First-principles data

Crystal; Space group; Case; Theory; Remark; Result
amorphous ZrO2; -; reaction Zr-O + H2S → Zr-SH + H-O of one molecule with one Zr-O bond, at the bond with the lowest transition state found; rev-vdW-DF2 on r2SCAN+rVV10 geometries; "barely checked against measurements; a learned potential made the glass; probably about 0.2 eV too low, to judge by coupled cluster on molecules; the search is unsure in glasses with a metal; the molecule may have easier ways to react; the attacked bond doesn't fully break; includes the molecule's move from another atom, where it may react more easily"; activation energy E_a from the lowest-energy pre-reaction state at the bond 0.16 eV
H-saturated Si(100)-2×1 (two H per dimer, one on each Si); -; band of the antisymmetric deformation of CH3 bonded to O (4 modes per cell) at the reacting site after the step Si-H* + SiPh(OMe)3 → Si-SiPh(OMe)2* + MeOH, A_cell = 1.2 nm²; PBEsol; the product may have lower forms; harmonic freq. (intensity-weighted avg.) 1415 1/cm
pristine β-Si3N4(0001); -; "C atom (bonded to 3 H and N; C-N 1.50 Å; one of 3 alike) of intact adsorbed Hf(NEtMe)4, coverage 0.67 × 10¹⁴ cm⁻²"; r2SCAN on r2SCAN+rVV10 geometries; "the surface is metastable, as it has a lower form; partly dissociated, with a bond stretched by over 18%"; "ground-state QTAIM charge of C 0.26 e; Bader charge on C in the core-hole state, including the charge of the hole -0.81 e; adsorbate Bader electron gain in the core-hole state (overstates charge transfer) 0.17; range of initial-state C 1s core-level shifts among like atoms (max − min) 0.17 eV"
acid hydrolysis of the Si-C bond of SiF3-C6H5 by H3O⁺ in water (cluster model of an as-deposited or plasma-treated low-k film); -; 3 added explicit waters, c(etchant) = 1 mol/L, along the associative path; ωB97M-V/SMD//B3LYP-D4; "this method missed its lab check; probably too high, as the hydronium must stay beside the bond"; "Gibbs free energy of the reactant complex relative to the separated reactants at 25 °C 34.2 kJ/mol; Gibbs free energy of the first transition state (Si-O bond formation) relative to the separated reactants at 25 °C 59.4 kJ/mol; free energy of the adduct intermediate relative to the isolated reactants at 25 °C 54.8 kJ/mol; Gibbs free energy of TS2 (Si–C bond cleavage with 2 H transfers) relative to the separated reactants at 25 °C 147.9 kJ/mol; G_rel of the product complex (25 °C, reference: infinitely separated reactants) -44.5 kJ/mol"
YF3(010) facet; -; ligand transfer F* + TiCl4 → Cl* + TiFCl3, which hands Cl to a top Y atom (originally bonded to 8 F), A = 1.66 nm² per surface cell; ωB97M-V//r2SCAN+rVV10; not checked against measurements; "E_ads before reaction (negative = bound) -1.06 eV; reaction energy from the separated reactants to the separated products -0.16 eV; ΔE from separated reactants to adsorbed products, prior to desorption -1.24 eV; desorption energy (E_des) of the gas-phase product 1.08 eV"
α-Al2O3; R-3c; Hf on Al's site next to Mg on Al's site, charge +1, spin 1/2, about C1 symmetry, nucleus: Hf with 6 O at 1.97 to 2.14 Å, part of the defect, 4.34 Å from the atom with the most spin; PBEsol on HSE06 geometries; -; spin density integrated over the atom's Voronoi cell 0.000 electrons
5-atom Nb cluster on the bare RuAl(110) surface; -; lowest-energy 2D structure, lying flat; PBEsol; -; "minimum Nb-Nb interatomic distance in the cluster 2.57 Å; shortest interatomic distance to Ru in the surface 2.32 Å; Q_Bader of the cluster 1.40 e; Hirshfeld-partitioned net spin moment on the supported cluster 0.7 μB; cluster/support interaction energy with the isolated cluster kept at its adsorbed geometry (positive for attraction) 22.63 eV"
rutile GeO2; P42/mnm; N on O's site next to N on O's site, charge +1, spin 1/2, about C1 symmetry, nucleus: Ge with 5 O at 1.84 to 1.93 Å and 1 N at 1.93 Å, 1.93 Å from the atom with the most spin; HSE06; "this charge is never the stable one; the isotropic part lacks core polarization"; "isotropic ⁷³Ge hyperfine constant 15.4 MHz; ⁷³Ge dipolar hyperfine constant T (A∥ = a_iso + 2T) 0.39 MHz"
Ga-Zn-O in the amorphous phase (Ga:Zn at. ratio 1:1); -; Zn atom (bonded to 6 O at 2.00 to 2.27 Å), defect-free quenched configuration #4; HSE06 on r2SCAN geometries; "such values missed their lab check; a learned potential made the glass"; ⁶⁷Zn quadrupolar coupling constant C_Q 15.9 MHz
TiAl (titanium aluminide); P4/mmm; one Ar atom captured by the Ti monovacancy, Ar at Ti vacancy, 4 Ti and 8 Al neighbours, vacancy formation included, Ar gas and elemental Ti references; r2SCAN; "not checked against measurements; run without spin, though r2SCAN would give the crystal moments"; "energy of solution ΔE_sol (ZPE not included) 6.40 eV; E_sol (with ZPE) 6.42 eV"
NiSi (nickel monosilicide); Pnma; random substitution of silicon by hafnium, concentration 24% on the silicon sublattice, 12.0 per 100 sites overall; LDA on PBEsol geometries; "the lattice partly rebuilt itself on relaxing; a cell changed shape, which a film might not allow; not fully relaxed"; g(E_F), electronic density of states per atom at the Fermi level 0.42 states/(eV atom)
non-crystalline In–Ga–Zn oxide with [In]:[Ga]:[Zn] = 1:4:1; -; "O atom (bonded to 2 In and 1 Ga; 3.12 Å from the defect) at an O vacancy (charge +2; the missing O was bonded to 2 Ga and 2 Zn; nearest metals Ga at 2.0 Å, Zn at 2.4 Å, Ga at 2.8 Å, Zn at 2.9 Å and Zn at 3.3 Å)"; HSE06 on r2SCAN geometries; "such values missed their lab check; a learned potential made the glass"; ¹⁷O quadrupole coupling constant (C_Q) 6.03 MHz